DFT results

| crystal | symmetry | functional | remark | ΔH_mix relative to GaAlO3 (Cm) and GaScO3 (Cm) [meV per atom] |
|---|---|---|---|---|
| Ga2ScAlO6 | P1, triclinic | HSE | doubtful: it includes the strain energy of another functional's geometry | 3.167 |